Simulation summary

| formula | system | method | remark | s-projected atomic spin population (PAW sphere) [electrons] | l = 1 projected spin population in the atom's PAW augmentation sphere [electrons] | d-orbital spin population in the atom's PAW sphere [electrons] |
|---|---|---|---|---|---|---|
| low-density non-crystalline InGaZnO4 (mass density 5.53 g/cm³) | Ga atom (neighbours O at 1.80, 1.82 and 1.85 Å; nearest metal In at 2.99 Å; 2.03 Å from the defect) at an O vacancy (charge +1; the missing O was bonded to 3 In and 1 Ga; nearest metals In at 1.7 Å, Ga at 2.0 Å, In at 2.5 Å, In at 2.5 Å and Zn at 3.3 Å) | r2SCAN meta-GGA | a learned potential made the glass; this form is never the stable one in HSE06 | 0.036 | 0.059 | 0.015 |